First-principles data

| Compound | Case | Method | Remark | Hirshfeld charge on the Cu in the product [e] |
|---|---|---|---|---|
| the gas-phase oxidative addition Cu(acac) + CH3OH → CuH(CH3O)(acac) | acac: acetylacetonate | ωB97X-D3(BJ) | a species has a lower, rearranged form | 0.59 |